Simulation summary

Formula	Case	Theory	Remark	Quadrupole coupling C_Q of ¹⁷O [MHz]
amorphous InGaZnO$_4$ quenched at 3 K/ps	O atom (bonded to 1 In and 2 Ga; 2.52 Å from the defect) at interstitial H (charge -1; as H on metal; nearest metals Zn at 1.8 Å, In at 2.0 Å, In at 2.4 Å, Ga at 2.7 Å and Ga at 2.7 Å)	HSE06 on r2SCAN geometries	such values missed their lab check; a learned potential made the glass; usually not the lowest form at this charge	3.81